Within r²SCAN+rVV10, the removal of one surface atom as CH2(g) on initially bare diamond(100), with symmetric dimers (2×1), after adsorbing 2.0 H per nm² (1.01 nm² cell) (remark: not checked against measurements; an upper bound; its electronic state is in doubt; r2SCAN+rVV10's magnetism here may be an artefact) is found to have a removal energy (at the easiest site found, with any ligands taken from the surface) of 10.15 eV.
The removal of one surface atom as Al(g) on F-covered Al(110) at a coverage of 17.8 F atoms/nm², starting from the clean surface (cell area 0.90 nm²) was studied in RPBE//r²SCAN+rVV10 (remark: not checked against measurements; a rebuilt layer, which a real surface needn't reach; an upper bound), where its removal energy (at the easiest site found, with any ligands taken from the surface) equals 3.45 eV.
Within HSE06//r²SCAN+rVV10, the removal of one surface atom as GaCl3(g) on initially bare amorphous InGaZnO4, after replacing 3.4 O per nm² by 2 Cl each (1.16 nm² cell) (remark: not checked against measurements; a rebuilt layer, which a real surface needn't reach; an upper bound; one patch of a glass that a learned potential made) is found to have a removal energy (at the easiest site found, with any ligands taken from the surface) of 2.36 eV.
The removal of one surface atom as SiCl2(g) on H-terminated Si(110) (one H per top Si atom) with 4.8 H per nm² replaced by Cl (cell area 1.25 nm²) was studied in HSE06//r²SCAN+rVV10 (remark: not checked against measurements; an upper bound), where its removal energy (at the easiest site found, with any ligands taken from the surface) equals 4.84 eV.